DFT results

compound  system  theory  remark  thermochemical threshold energy at 0 K [eV]
the gas-phase ion-pair formation e⁻ + TiCp(OMe)3 → Ti(OMe)3⁺ + Cp⁻ + e⁻  -  B2GP-PLYP-D3(BJ)//ωB97X-D3(BJ)  not checked against measurements  7.79
gas-phase dissociative ionization e⁻ + IrCp(SMe2) → IrCp⁺ + Me2S + 2 e⁻  -  ωB97M-V//ωB97X-D3(BJ)  not checked against measurements; a ground state's spin is unsure  8.40
gas-phase ion-pair formation e⁻ + ZnMe(nBu) → ZnMe⁻ + nBu⁺ (rearranged) + e⁻  -  PBE0-D3(BJ)//ωB97X-D3(BJ)  not checked against measurements  9.08
dissociative attachment of a free electron to Re(O)H (gas phase, products ReO⁻ and H)  -  ωB97M-V//ωB97X-D3(BJ)  not checked against measurements; a ground state's spin is unsure  1.65
gas-phase DEA pathway of B(SH)2 with B(SH)⁻ as the ionic fragment and SH as the neutral fragment  -  ωB97M-V//ωB97X-D3(BJ)  not checked against measurements  2.97
dissociative electron attachment to gas-phase N2H2 yielding H⁻ and N2H  parent molecule: diazene  B2GP-PLYP-D3(BJ)//ωB97X-D3(BJ)  not checked against measurements  2.02
dissociative attachment of a free electron to GeCl3(OSiH3) (gas phase, products GeCl2(OSiH3)⁻ and Cl)  -  ωB97M-V//ωB97X-D3(BJ)  not checked against measurements  0.08
gas-phase dissociative ionization e⁻ + ZrF4(NHMe2) → ZrF3(NHMe2)⁺ + F + 2 e⁻  -  ωB97M-V//ωB97X-D3(BJ)  not checked against measurements  12.44
the gas-phase dissociative ionization e⁻ + GeMe2(tBu) → GeMe(tBu)⁺ + CH3 + 2 e⁻  -  ωB97M-V//ωB97X-D3(BJ)  not checked against measurements  9.49
e + GeBr2 → Br + GeBr+ + 2e (dissociative ionization, gas phase)  -  B2GP-PLYP-D3(BJ)//ωB97X-D3(BJ)  not checked against measurements  10.69
gas-phase dissociative ionization e⁻ + Mo(NtBu)(OH) → Mo(OH) + NtBu⁺ (rearranged) + 2 e⁻  -  B2GP-PLYP-D3(BJ)//ωB97X-D3(BJ)  not checked against measurements  11.21
gas-phase dissociative ionization e⁻ + SnF(dmamp) → SnF⁺ + dmamp + 2 e⁻  dmamp: 1-dimethylamino-2-methyl-2-propoxo  r²SCAN-D4//ωB97X-D3(BJ)  not checked against measurements  11.36
the gas-phase dissociative electron attachment e⁻ + In(OiPr)2 → In(OiPr)⁻ + OiPr  -  r²SCAN-D4//ωB97X-D3(BJ)  not checked against measurements  1.01
dissociative electron attachment to gas-phase AlCl(OSiH3) yielding Cl⁻ and Al(OSiH3)  -  ωB97M-V//ωB97X-D3(BJ)  not checked against measurements  -0.78
the gas-phase dissociative electron attachment e⁻ + PhSH → C6H5S⁻ (SMILES [S]c1ccccc1) + H  parent molecule: benzenethiol  r²SCAN-D4//ωB97X-D3(BJ)  not checked against measurements  1.00
appearance of F⁺ from gaseous HfF3(NH2) under electron impact (co-products: HfF2(NH2) + 2 e⁻)  -  ωB97M-V//ωB97X-D3(BJ)  not checked against measurements  24.36
dissociative electron attachment to gas-phase CrH yielding H⁻ and Cr  -  PBE0-D3(BJ)//ωB97X-D3(BJ)  not checked against measurements  1.48
Mo(CO)3⁻ + NH3⁺ ion-pair channel of gas-phase Mo(CO)3(NH3) under electron impact  -  r²SCAN-D4//ωB97X-D3(BJ)  not checked against measurements  9.87
gas-phase ion-pair formation e⁻ + c-C4H2F4 → C4HF4⁺ (SMILES FC1(F)[C]=CC1(F)F) (rearranged) + H⁻ + e⁻  parent molecule: 3,3,4,4-tetrafluorocyclobutene  ωB97M-V//ωB97X-D3(BJ)  not checked against measurements  11.80
electron-impact ion-pair formation from gas-phase TaOCl giving TaCl⁺ and O⁻  -  r²SCAN-D4//ωB97X-D3(BJ)  not checked against measurements; a ground state's spin is unsure; lacks the spin-orbit correction  13.97
gas-phase dissociative electron attachment e⁻ + La(SMe)3 → La(SMe)2⁻ (rearranged) + SMe  -  ωB97M-V//ωB97X-D3(BJ)  not checked against measurements  2.99
the gas-phase dissociative ionization e⁻ + SbMe2(SMe) → SbMe(SMe) + CH3⁺ + 2 e⁻  -  CCSD(T)//ωB97X-D3(BJ)  not checked against measurements  12.21
gas-phase dissociative ionization e⁻ + Si(NH2)(NMe2)2 → Si(NMe2)2 + NH2⁺ + 2 e⁻  -  r²SCAN-D4//ωB97X-D3(BJ)  not checked against measurements  13.67
the gas-phase dissociative electron attachment e⁻ + SbCl2(NHMe) → SbCl2⁻ + NHMe  -  CCSD(T)//ωB97X-D3(BJ)  not checked against measurements; a ground state's spin is unsure  0.81